Computed values

Compound & Case & Theory & Remark & O 1s XPS binding energy shift vs. the mean over O atoms in the defect-free film [eV] \\
\hline
amorphous InGaZnO₄ quenched at 3 K/ps & O atom (neighbours Ga at 2.00 Å (which has 5 O), Zn at 2.10 Å (4 O), In at 2.14 Å (5 O), In at 2.43 Å (6 O); 1.91 Å from the defect) at an O vacancy (charge +2; the missing O was bonded to 2 In and 2 Ga; nearest metals Ga at 2.0 Å, Ga at 2.3 Å, In at 2.5 Å, In at 2.5 Å and Ga at 3.0 Å) & r2SCAN ΔSCF & not checked against measurements; a learned potential made the glass; without the cell's charged background, about 0.2 eV higher per unit of positive charge & 0.29 \\